DFT results

Within SCAN, YAgGe (space group P-62m, no. 189) (under uniaxial strain of -2% in the [11-20] direction) (remark: doubtful: the k-mesh, or the interpolation on it, may be too coarse) is found to have a density of states within about 0.2 eV of the Fermi level of 0.119 states/eV per atom.